Simulation summary

Calculations on neutral Va_In (site 3 of 4) in trigonal In4GaAlN6 (P3m1, trigonal) (supercell size: 36 atoms) with LDA yield a mean outward NN displacement Δr around the defect of 0.111 Å and a largest atomic shift in the host crystal of 0.184 Å. Calculations on neutral Va_Cu (3-fold site) in rhombohedral Cu2SnMoS6 (R3, rhombohedral) (supercell size: 30 atoms) with PBE yield a mean outward NN displacement Δr around the defect of -0.020 Å and a largest atomic shift in the host crystal of 0.201 Å. With PBEsol, we obtain for a neutral Bi-on-Sc antisite in ScBiO2Te (Fmm2) (under -2% of biaxial strain in the (110) plane (on the ordered crystal's own axes), 25-atom cell) a mean outward NN displacement Δr around the defect of 0.071 Å and a largest atomic shift in the host crystal of 0.101 Å. Calculations on neutral Va_Sn in rutile SnO2 (supercell size: 24 atoms) with PBEsol yield a mean outward NN displacement Δr around the defect of 0.085 Å and a largest atomic shift in the host crystal of 0.097 Å. With PBE, we obtain for neutral Sb_As in rhombohedral ordered AlAs0.5Sb0.5 (R3m, rhombohedral) (supercell size: 28 atoms) a mean outward NN displacement Δr around the defect of 0.147 Å and a largest atomic shift in the host crystal of 0.161 Å. With PBE+D3(BJ), we obtain for neutral Va_S (site 2 of 4) in orthorhombic Mo3ReS8 (Pmm2, orthorhombic) (supercell size: 24 atoms) a mean outward NN displacement Δr around the defect of 0.050 Å and a largest atomic shift in the host crystal of 0.151 Å. Calculations on a neutral Ta vacancy (next to 4 Nb and 4 Ta) in Ta3Nb (Fm-3m) (32-atom cell) with PBEsol yield a mean outward NN displacement Δr around the defect of -0.154 Å and a largest atomic shift in the host crystal of 0.159 Å. With r2SCAN, we obtain for a neutral Nb-on-Zr antisite in ZrTiNbN3 (Imm2) (30-atom cell) a mean outward NN displacement Δr around the defect of 0.021 Å and a largest atomic shift in the host crystal of 0.142 Å. With PBE, we obtain for neutral Va_Zr (site 2 of 2) in monoclinic ordered Hf0.2Zr0.8N (C2/m, monoclinic) (supercell size: 30 atoms) a mean outward NN displacement Δr around the defect of 0.088 Å and a largest atomic shift in the host crystal of 0.115 Å. With PBEsol, we obtain for neutral Va_Ru in tetragonal RuNiAl2 (P4/mmm, tetragonal) (supercell size: 32 atoms) a mean outward NN displacement Δr around the defect of -0.021 Å and a largest atomic shift in the host crystal of 0.049 Å. Calculations on neutral Va_Hf (next to 6 S) in trigonal Hf3S4Se2 (P-3m1, trigonal) (supercell size: 36 atoms) with PBE+D3(BJ) yield a mean outward NN displacement Δr around the defect of -0.004 Å and a largest atomic shift in the host crystal of 0.091 Å. With rev-vdW-DF2, we obtain for neutral Va_Te in cubic PdTe2 (Pa-3, cubic) (supercell size: 24 atoms) a mean outward NN displacement Δr around the defect of -0.016 Å and a largest atomic shift in the host crystal of 0.256 Å.